{"formula": "InGaZnO4", "sg": "P2/m", "case": "F on O's site next to interstitial F, Ga and Zn ordered in rows, charge +2, spin 1, on the O site with 2 Ga and 2 Zn at a mean 1.99 Å, about C1 symmetry, nucleus: Zn with 5 O at 1.96 to 2.13 Å, 5.05 Å from the atom with the most spin", "xc": "DD-PBE0 on HSE06 geometries", "remark": "the defect's images may have set the spin's place", "quadrupole coupling eQVzz/h of ⁶⁷Zn [MHz]": -12.1, "net spin on the atom (in its Voronoi cell) [electrons]": 0.000}
{"formula": "zinc oxide ZnO", "case": "P_O, charge 0, spin 1/2, about C1 symmetry, nucleus: Zn with 3 O at 1.95 to 1.98 Å and 1 P at 2.29 Å, 2.29 Å from the atom with the most spin", "xc": "DD-PBE0 on HSE06 geometries", "quadrupole coupling eQVzz/h of ⁶⁷Zn [MHz]": 14.4, "net spin on the atom (in its Voronoi cell) [electrons]": 0.053}